Calculated properties

La$_{6}$SbTe$_{3}$S$_{2}$(010) surface [C2/m], 19.6 Å film / HSE06 hybrid DFT / calculated E$_{g}$ 0.00 eV
LiCN$_{4}$H$_{2}$O [P$\bar{1}$], two-dimensional structure, 1 layer / r2SCAN+D3(BJ) / cleaving energy 0.70 J m⁻²
MgNiPd$_{3}$Ag$_{4}$ [Imm2] / SevenNet-l3i5 (machine-learned potential) / bulk modulus B$_{0}$ 113 GPa
Ti$_{2}$WAl(110) surface [Fm$\bar{3}$m], 4.5 Å film / EAM (force field) / surface energy γ 1.44 J m⁻²
InAl2N2P [Cm], O substituting for N (site 3 of 4), 1 in 12 / SevenNet-0 (machine-learned potential) / energy of substitution -2.15 eV
LaPdGe2, (001) film, about 9 Å thick, with Y for the outermost La / HSE06 hybrid DFT / E$_{vac}$ − E$_{F}$ 4.26 eV
ordered Ga$_{0.5}$Al$_{0.5}$As$_{0.75}$Sb$_{0.25}$ [P3m1], neutral arsenic-on-aluminum antisite defect (site 1 of 2), 32-atom cell, from the pure elements / MACE-MPA-0+D3(BJ) (machine-learned potential) / ΔE$_{f}$ 1.77 eV
NbPd$_{3}$Au$_{5}$ [Imm2] / GGA-PBEsol / volume 16.1 Å3/atom
PdNi$_{7}$Ge$_{2}$Si$_{6}$ [Pm], neutral nickel vacancy (next to 4 Ni and 6 Si), 32-atom cell / r2SCAN meta-GGA / D(E) averaged from about 0.4 eV below to about 0.4 eV above E$_{F}$ 0.300 states/eV per atom
TiMo8 [C2/m] / GGA-PBEsol / D(E) averaged from about 0.2 eV below to about 0.2 eV above E$_{F}$ 0.567 states/eV per atom / Hill-averaged shear modulus G$_{H}$ 113.6 GPa / Hill Young's modulus E$_{H}$ 297.8 GPa / ν$_{VRH}$ 0.310 / v$_{L}$ (polycrystal) 6.477 km/s / transverse acoustic velocity v$_{T}$ in polycrystalline form 3.398 km/s
FeCo$_{4}$Ni$_{3}$B$_{4}$ [Amm2] / r2SCAN+rVV10 / D(E) averaged from about 0.4 eV below to about 0.4 eV above E$_{F}$ 0.625 states/eV per atom / spin polarization near the Fermi level -52.08 % / maximum site-projected spin moment 2.715 μ_B
Mg$_{4}$RuRhIrAu [P2/m] / SCAN (remark: doubtful: it includes the strain energy of another functional's geometry) / formation energy per atom -0.40 eV per atom